Calculated properties

With DFT-r2SCAN, we obtain for orthorhombic Th4NiGe8 in Pmm2 a density of 9.08 g/cm³, an energy above competing phases of 12 meV/atom, a cohesive energy of 5.26 eV/atom and a states at Fermi level of 0.30 per eV per atom.
Calculations on tetragonal MnRuAl2 in P4/mmm with DFT-r2SCAN yield a density of 6.50 g/cm³, an energy above competing phases of 28 meV/atom, a cohesive energy of 4.73 eV/atom and a states at Fermi level of 0.31 per eV per atom.